At the optB88-vdW//rev-vdW-DF2 level, the reaction AlH₃F* → AlH₃* + F* on Al-terminated D023-ZrAl₃(110) (remark: this method puts whole depositions too far uphill) shows a reaction energy (each species adsorbed separately) of -0.21 eV.

At the optB88-vdW//rev-vdW-DF2 level, the CH(a) + O(a) → OH(a) + C(a) step at the iridium (100) surface (remark: not checked against measurements) shows a reaction energy (each species adsorbed separately) of 0.09 eV.